Computed values

HSEsol predicts that orthorhombic SiGe (Pmma) ((100) in-plane biaxial strain of -2%) has a theoretical band gap of 0.70 eV. As measured, Si0.5Ge0.5 (alloy, amorphous) has an optical gap of 1.45 eV (film, hydrogenated a-Si,Ge:H, about 50 at.% Ge, glow discharge, Tauc plot).
HSE06 gives hexagonal-diamond Ge (P63/mmc) a theoretical smallest direct gap of 0.395 eV.
MACE-MPA-0 (machine-learned potential) gives In4GaNSb4 (Cm) (remark: without LO-TO splitting) a highest zone-center phonon of 474 cm-1.
LAK gives trigonal HfZr2VS8 (P3m1) a largest spin moment on one atom of 1.359 μB.